First-principles data

compound & symmetry & functional & remark & energy difference ΔE with respect to the zincblende phase [meV atom⁻¹] \\
\hline
rocksalt MgTe & - & RPA@r²SCAN & - & 45.93 \\
InP & P-6m2 & RPA@r²SCAN & - & 446.3 \\
B1 ZnO & - & SCAN & - & 114.7 \\
rock-salt MgSe & Fm-3m & DFT (LDA) & - & -54.74 \\
wurtzite AlAs & P6_3mc & RPA@r²SCAN & - & 4.90 \\
wurtzite BP & - & GFN1-xTB (tight binding) & - & 18.72 \\
CdO & Fm-3m & PET-OMAD-S (machine-learned potential) & - & -72.49 \\
AlP & P4_2/mnm & DFT (r2SCAN) & - & 72.45 \\
NiAs-type BeTe & P63/mmc & HSE12 & doubtful: it includes the strain energy of another functional's geometry & 564.8 \\
cinnabar (HgS) & P3221 & TM & doubtful: it includes the strain energy of another functional's geometry & -72.12 \\
BeSe & P-3m1 & LDA (VWN) & doubtful: it includes the strain energy of another functional's geometry & 107.6 \\
ordered Si0.5Ge0.5 & P-6m2 & DFT (LDA) & doubtful: it includes the strain energy of another functional's geometry & 8.82 \\